Q: What does a fit to the RPA's screening (on r²SCAN's bands) give for boron nitride (BN) (No. 194)?
A: The reciprocal screening length is 1.39 Å⁻¹.

Q: What does a fit to the RPA's screening (on r²SCAN's bands) give for Dy$_3$Al$_5$O$_{12}$ garnet?
A: The reciprocal screening length is 1.42 Å⁻¹.